Computed values

Task: estimate the ωB97M-V/SMD//B3LYP-D4 result for the fourth transition state in the aqueous cleavage of the Si-O bond of Si(OSiH3)2(OH)-OSiH3 (a cluster model of SiO2) by water (helped by F⁻) (3 further explicit waters, etchant at 1 mol/L, associative path; at this point: Si-O breaks).
Answer: Wiberg bond index (WBI) for the Si-O bond to the departing group 0.23, partial charge on the central Si from IAO population analysis 1.88 e and IAO charge on the leaving O -0.87 e

Q: What does RPBE ΔSCF on r2SCAN+rVV10 geometries give for a surface Ti atom (bonded to 5 N, and to C of the adsorbate; level with the adsorbate-free surface's top heavy atom) beside intact adsorbed acetone on bare TiN (100) substrate (surface concentration Γ = 0.86 nm⁻²) (remark: its lab check passed, but had no case like this; its calibration, in a metal, may not carry over)?
A: The Ti 2p3/2 BE (vs. EF, one-point calibration to experiment) is 454.91 eV.